rhombohedral Re4Tc (R-3m) was studied in time-dependent LDA, where its main EELS peak energy (TDDFT) equals 28.3 eV. Within r²SCAN, orthorhombic ScCoSi (Pnma) is found to have a vF (rms) of 1.65 10⁵ m/s. Within r²SCAN+rVV10, Cd2AsI (I-42d) is found to have a volume per atom of 33.3 Å³ per atom. Within HSE06+D3, tetragonal Cu3Ga7S12 (P-4) is found to have a net magnetic moment μ of 0.00 μB/atom. tetradymite-type Sb2Te2Se (temperature: 600, doping: 20) was studied in a constant relaxation time in r²SCAN with spin-orbit coupling, where its S (n-type, 10²⁰ cm⁻³, 600 K, constant τ) equals -143 μV K⁻¹ and its p-type Seebeck coefficient S (CRTA, p = 10²⁰ cm⁻³, T = 600 K) equals 192 μV K⁻¹. In experiments on CaTiO3 (Pnma), the electronic permittivity is 6 (from n squared). Within r²SCAN, rhombohedral CaTiO3 (R3c) is found to have an ion-clamped dielectric constant of 5.22, a min ω_opt(Γ) of 107 1/cm, an ω_max(Γ) with LO–TO splitting of 831 1/cm and a mean polar phonon frequency of 169 1/cm. hexagonal Cs2Pd3Bi3 (P-6m2) was studied in PBEsol, where its net magnetic moment μ equals 0.00 μB/atom. monoclinic KCoTiO4 (P21/m) was studied in r²SCAN+rVV10, where its net magnetic moment μ equals 0.00 μB/atom.